DFT results

r²SCAN gives Y4Ru3Pd (space group P4/mmm) an unscreened Drude plasma frequency ħω_p of 5.16 eV, a lowest principal unscreened plasma frequency of 4.91 eV, a lowest-energy plasmon of 11.45 eV, a LSPR quality factor −ε′/ε″ (λ = 633 nm) of 0.30, a solar absorptance of an opaque sample of 41 % and a T_lum (film thickness 10 nm) of 37 %.
r2SCAN+rVV10 predicts that Ag3IrBr8 (space group R-3m) has an unscreened Drude plasma frequency ħω_p of 1.86 eV, a lowest principal unscreened plasma frequency of 1.71 eV, a lowest-energy plasmon of 17.85 eV, a solar absorptance of an opaque sample of 82 %, a T_lum (film thickness 10 nm) of 85 % and a spectral width of the hyperbolic regime of 0.00 eV.